We ran HSE on Pt4SnGe3Se4 (P1, no. 1) and found that its heat of formation is -0.68 eV atom⁻¹.
We ran GGA-PBEsol on CsLiCd3O4 (Cm, no. 8) and found that its heat of formation is -1.23 eV atom⁻¹.
When BaZnSe2 (P4_2/m, no. 84) is calculated with r²SCAN, the heat of formation is -1.51 eV atom⁻¹.
We ran rev-vdW-DF2 on Pd7Cu4Ga (P-3m1, no. 164) (remark: doubtful: it includes the strain energy of another functional's geometry) and found that its heat of formation is -0.21 eV atom⁻¹.